Computed values

Calculations on B1 Ir1 Pt1 Th1 [P3212] with r2SCAN yield a formation energy of -0.91 eV/atom.
With r2SCAN, we obtain for B20 CoGe [P213] a formation energy of -0.02 eV/atom.
Calculations on KMnCl3 [Imma] with r2SCAN+rVV10 yield a formation energy of -1.95 eV/atom. Experimentally, KMnCl3 (phase not stated) has a formation enthalpy of -223.4 kcal/mol (298 K, solution calorimetry).
Calculations on anti-Ruddlesden-Popper Ba4Sb2O [I4/mmm] with PBE yield a formation energy of -1.54 eV/atom.
With r2SCAN, we obtain for C15 EuPt2 a formation energy of -1.06 eV/atom.
Calculations on Nb1 P2 S6 V1 [C2] with r2SCAN yield a formation energy of -0.69 eV/atom.
Calculations on Ge1 Pt1 Sc1 [Pnma] with r2SCAN yield a formation energy of -1.12 eV/atom.
Calculations on KTl [P63/mmc] with r2SCAN yield a formation energy of -0.15 eV/atom. In experiments on KTl (Cmce), the formation enthalpy is -13.5 kcal/mol, or -0.293 eV/atom (298 K).
With PBE, we obtain for Hf2WOs3 [P63/mmc] a formation energy of -0.36 eV/atom.
Calculations on Ag1 Cl3 Fe1 [Cmcm] with r2SCAN yield a formation energy of -0.88 eV/atom.
With r2SCAN, we obtain for As2 Hf7 Sb4 Ti5 [Amm2] a formation energy of -0.69 eV/atom.
Calculations on Cu6W4S11 [P3m1] with HSEsol yield a formation energy of -0.57 eV/atom.